DFT results

Rh3PtAl4 in P4/mmm | GGA-PBEsol | mean atomic volume 13.5 Å^3/atom
Sn4PSe3 in I4/mmm | r²SCAN | mean atomic volume 25.7 Å^3/atom